Simulation summary

1. BaLa5Ag6 in Cmmm: r²SCAN nearest neighbours (La–Ag) 3.22 Å, nearest neighbours (Ba–Ag) 3.44 Å
2. Sr2Zn4Ga3Si in P-4m2: r²SCAN nearest neighbours (Zn–Ga) 2.54 Å, nearest neighbours (Zn–Si) 2.57 Å, nearest neighbours (Sr–Zn) 3.29 Å
3. ZrNi4Al8 in I4/mmm: r²SCAN nearest neighbours (Ni–Al) 2.47 Å, nearest neighbours (Zr–Al) 2.87 Å
4. YMnInSe3 in P21/m: r²SCAN+rVV10 nearest neighbours (Mn–Se) 2.50 Å, nearest neighbours (Y–Se) 2.80 Å, nearest neighbours (In–Se) 3.11 Å
5. Fr2Pu3S6 in C2/m: r²SCAN+rVV10 nearest neighbours (Pu–S) 2.75 Å, nearest neighbours (Fr–S) 3.58 Å
6. Y4Pt3Sn in Pmm2: r²SCAN nearest neighbours (Y–Pt) 2.84 Å, nearest neighbours (Pt–Pt) 2.88 Å, nearest neighbours (Pt–Sn) 2.88 Å
7. Ag2SbSiTe4 in Fmm2: r²SCAN+rVV10 nearest neighbours (Si–Te) 2.53 Å, nearest neighbours (Ag–Te) 2.78 Å, nearest neighbours (Sb–Te) 2.97 Å
8. HfTa3Fe8 in R3m: r²SCAN nearest neighbours (Fe–Fe) 2.43 Å, nearest neighbours (Ta–Fe) 2.81 Å, nearest neighbours (Hf–Fe) 2.86 Å
9. Li4PaPu3S8 in R-3m: r²SCAN nearest neighbours (Li–S) 2.75 Å, nearest neighbours (Pa–S) 2.75 Å, nearest neighbours (Pu–S) 2.80 Å
10. La5B2O2N4 in C2/m: r²SCAN nearest neighbours (B–N) 1.49 Å, nearest neighbours (La–N) 2.46 Å, nearest neighbours (La–O) 2.56 Å
11. U3Tl2Po6 in C2/m: r²SCAN+rVV10 nearest neighbours (U–Po) 3.20 Å, nearest neighbours (Tl–Po) 3.44 Å
12. HfTiAuN in Cmcm: r²SCAN nearest neighbours (Ti–N) 2.09 Å, nearest neighbours (Hf–N) 2.19 Å, nearest neighbours (Au–Au) 2.74 Å